Computed values

We ran HSE06 hybrid DFT on NaIO4 [P21/c] and found that its total magnetic moment per atom is 0.0 Bohr magnetons per atom.
In the lab, Cr2O3 (R-3c) shows a density of 5.21 g/cm³ (eskolaite, 298 K) and a cohesive energy of 5.5294 eV per atom (hexagonal, 0 K). We ran r2SCAN meta-GGA on α-Cr2O3 and found that its D_calc is 5.24 g/cm³, its energy above the convex hull of competing phases is -169 meV atom⁻¹ and its crystal binding energy relative to isolated atoms is 5.53 eV/atom.
When Gd2NiAs2 [P63/mmc] is calculated with r2SCAN meta-GGA (remark: the magnetic order is undecided), the largest atom-resolved magnetic moment is 7.04 Bohr magnetons, the saturation magnetic polarisation Js is 0.00 T, the unsigned degree of spin polarisation at EF is 0.0 % and the energy advantage of parallel spin alignment over the best alternative arrangement is -2 meV per magnetic atom.
We ran r2SCAN meta-GGA on Y2MnS4 [Fd-3m] and found that its average volume per atom is 24 A^3/atom.